First-principles data

bare Cu(111), Nb atom (bonded to 5 F, and to Cu of the surface) of intact adsorbed NbF5, coverage 1.14 per nm² | r²SCAN ΔSCF on r²SCAN+rVV10 geometries (remark: its lab check passed, but had no case like this; its calibration, in a metal, may not carry over; less sure for a transition metal in a compound) | Nb 3d5/2 BE (vs. E$_F$, one-point calibration to experiment) 207.20 eV
p(2×2)-O/Ir(111) (0.25 ML, fcc hollow), Nb atom (in Cl4Nb; bonded to 4 Cl, and to O and 2 Ir of the surface) of reacted NbCl5 (split into Cl4Nb (on Ir and O) and Cl (on Ir)), at a coverage of 0.98/nm² | RPBE ΔSCF on r²SCAN+rVV10 geometries (remark: its lab check passed, but had no case like this; its calibration, in a metal, may not carry over; other products may be lower; less sure for a transition metal in a compound) | Nb 3d5/2 BE (vs. E$_F$, one-point calibration to experiment) 204.73 eV
hydroxyl-covered (0001) face of alpha-Al$_2$O$_3$ bearing 15.3 bridged OH groups per square nanometre, Nb atom (bonded to 5 Cl, and to O of the surface) of intact adsorbed NbCl5, at a coverage of 0.73/nm² | r²SCAN ΔSCF on r²SCAN+rVV10 geometries (remark: its lab check passed, but had no case like this; its calibration, in a metal, may not carry over; a bond of the surface opens; less sure, as electrons probably drifted into a level that the hole pulls down; less sure for a transition metal in a compound) | binding energy E$_b$ of the niobium 3d5/2 level with respect to the vacuum level of the surface without adsorbates (calibrated to one measured line) 212.12 eV